Calculated properties

TiNbS2 (space group Imm2) / DFT-PBEsol / net magnetic moment 0.00 μB per atom
CdSc2S4 (space group Fd-3m) / r2SCAN+rVV10 / net magnetic moment 0.00 μB per atom
K4MgP14 (space group P-1) / DFT-r2SCAN / net magnetic moment 0.00 μB per atom
BeGaBO4 (space group I-4) / DFT-r2SCAN / net magnetic moment 0.00 μB per atom